- quartz (SiO2) (space group P3_221), substitutional nitrogen on the oxygen site next to sodium at an interstitial site, charge 0, atom: N with 2 Si at 1.63 Å and 1 Na at 2.32 Å, part of the defect: PBEsol ΔSCF on r2SCAN geometries (remark: such values missed their lab check) N 1s XPS chemical shift vs. N on the O site (q = -1) 1.27 eV